First-principles data

| Compound | Case | Theory | Remark | Desorption energy of the gas-phase product [eV] |
|---|---|---|---|---|
| α-cristobalite SiO2(101) surface with 4.9 single silanols/nm² | etch step (*NH)SiF3 + H2O(g) → *NH2 + SiF3(OH)(g) (H2O breaking the last Si-N back bond), 1.63 nm² slab model | rev-vdW-DF2//r²SCAN+rVV10 | not checked against measurements; a better way to the gas may need less | 0.98 |